With r²SCAN, we obtain for a (111) slab of cuprite-type Ag2O (thickness t = 8.1 Å) an electron affinity of 4.44 eV.
With GGA-PBE, we obtain for a (010) slab of PtPdSe4 (P21/c, #14) (thickness t = 8.9 Å) an ionization energy of 4.73 eV.
With r²SCAN, we obtain for the (100) surface of V3B2 (P4/mbm) (8.5 Å film) a surface energy of 4.15 J/m².
Calculations on Li (Fm-3m) with DFT-LDA yield a density of states within about 0.2 eV of the Fermi level of 0.447 states/eV per atom and a mean Fermi velocity of 8.969 10⁵ m/s.
With GGA-PBEsol, we obtain for a (10-10) slab of TiMoN2 (P-3m1, #164) (thickness t = 4.9 Å) a mean distance to the nearest neighbour of 2.032 Å, a distance between the film's outermost nuclei of 3.645 Å and a shortest distance between two atoms of 1.951 Å.
Calculations on a rubidium atom occupying a potassium lattice site (4-fold site) in K3TaO8 (I-42m, No. 121) (substitution level 1/6) with r2SCAN+rVV10 yield a theoretical widest gap near the Fermi level of 3.959 eV and a theoretical gap between filled and empty levels of 3.959 eV.
With DFT-LDA, we obtain for an ultrathin sheet of FeBr3 (R-3, #148) (layer number N = 1) a magnetic moment of 1.20 μB per atom.
Calculations on a substitutional Bi impurity at the Si site (Bi(Si)) (site 5 of 5) in Si5C3Ge2 (Cm, #8) (1 in every 15 substituted) with DFT-LDA yield a density of states within about 0.4 eV of the Fermi level of 0.148 states/eV per atom.
With GGA-PBEsol, we obtain for a (11-20) slab of HfZr (roughly 10 angstroms thick) (remark: doubtful) a density of states within about 0.2 eV of the Fermi level of 0.910 states/eV per atom.
Calculations on ZnHgTe2 (Cm, #8) with GGA-PBEsol yield a formation energy of -0.28 eV per atom.
Calculations on the neutral Si vacancy (V(Si)) (next to 6 Co, 1 Cr and 6 Si) in CrCo3Si4 (R3, #146) (cell size N_atoms = 32) with GGA-PBEsol (remark: doubtful) yield a net spin moment of the cell of 4.755 μB.
With GGA-PBEsol, we obtain for a (001) slab of ZrVP (Pnma, #62) (thickness t = 7.8 Å) a density of states within about 0.2 eV of the Fermi level of 0.833 states/eV per atom.
With GGA-PBEsol, we obtain for a substitutional P impurity at the Ge site (P(Ge)) in SnGe (P63mc, #186) (1 in every 18 substituted) (remark: doubtful) a substitution energy of 0.28 eV.
Calculations on a substitutional Ge impurity at the Sb site (Ge(Sb)) in CaMg2Sb2 (P-3m1, #164) (8.33% Ge-doped) with GGA-PBEsol yield a lattice constant a of 4.623 Å, a lattice constant c of 7.419 Å, a mean distance from the doped site to its 7 nearest neighbours of 2.869 Å and a change in volume per atom of -1.443 %.
Calculations on a (010) slab of GeSi2C2Sn (Cm, #8) (thickness t = 5.1 Å) with GGA-PBEsol yield a work function of 5.01 eV.
Calculations on BaPbZrSnO6 (Pmm2, #25) with DFT-LDA yield a formation energy of -2.73 eV per atom.
Calculations on InAlO3 (P63/mmc) with HSE06@PBE yield a theoretical smallest direct gap of 4.350 eV.
Calculations on the neutral Si vacancy (V(Si)) (site 3 of 3) in NbSi3C4 (P3m1, #156) (relative to the pure elements, supercell of 32 atoms) with GGA-PBEsol yield a formation energy of 6.20 eV.
With GGA-PBEsol, we obtain for the neutral Te vacancy (V(Te)) (next to 2 Bi and 1 Sb) in a sheet of BiSbTe3 (cell size N_atoms = 20) (remark: doubtful) an ionization energy of 4.76 eV.
Calculations on In substituting for Ag in B11 TiAg (P4/nmm) (6.25% In) with DFT-LDA yield a density of states within about 0.4 eV of the Fermi level of 0.602 states/eV per atom.
With GGA-PBE, we obtain for a (110) slab of WGeSi (I4mm, #107) (thickness t = 7.0 Å) a mean distance to the nearest neighbour of 2.553 Å, a distance between the film's outermost nuclei of 5.114 Å and a shortest distance between two atoms of 2.500 Å.
Calculations on P substituting for Se (next to 3 Cu and 1 Zn) in CuZnSe2 (R3m) (7.14% P) with GGA-PBEsol yield a lattice constant a of 3.876 Å, a lattice constant c of 19.20 Å, a mean distance from the doped site to its 4 nearest neighbours of 2.258 Å and a change in volume per atom of -1.017 %.
Calculations on FeNi2LiAl2 (Pm, #6) with MACE-MPA-0 (machine-learned potential) yield a shear modulus (Hill average) of 50.03 GPa, a Young's modulus (Hill average) of 130.0 GPa and a highest zone-centre vibration of the computed cell of 467.0 cm⁻¹.
With GGA-PBE, we obtain for a (100) slab of CaMn2Pb2 (I4/mmm, #139) (thickness t = 6.8 Å) (remark: not the ground state) a surface energy of 0.76 J/m².
Calculations on V3MoCo4Si4 (P-43m) with GGA-PBE (remark: doubtful) yield a density of states within about 0.4 eV of the Fermi level of 0.431 states/eV per atom.
Calculations on a (100) slab of Mg5Se2Te3 (C2/m, #12) (thickness t = 4.6 Å) with r²SCAN yield a theoretical band gap of 2.02 eV.
With r2SCAN+D3(BJ), we obtain for neutral antisite Zr on the Ti sublattice (Zr(Ti)) in ZrTiH2 (Pmmm, #47) (cell size N_atoms = 32) a density of states within about 0.4 eV of the Fermi level of 0.525 states/eV per atom.
With DFT-LDA, we obtain for a (11-20) slab of AgInSSe (R3m, #160) (thickness t = 7.7 Å) an ionization energy of 5.64 eV.
Calculations on Bi2O2S (I4/mmm, #139) with HSE06@PBE yield a theoretical band gap of 1.51 eV.
Calculations on TaAsP (C2/m, #12) with GGA-PBEsol yield an elastic Debye temperature of 440.8 K.
Calculations on a (111) slab of vacancy-ordered double perovskite Rb2SnBr6 (Fm-3m, #225) (thickness t = 18.4 Å) with rSCAN (remark: doubtful: it includes the strain energy of another functional's geometry) yield a surface energy of 0.07 J/m².
Calculations on a (010) film of Ba2GeSi (about 8 Å thick (on the ordered crystal's own axes)) with PBE+D3(BJ) yield a theoretical band gap of 0.00 eV.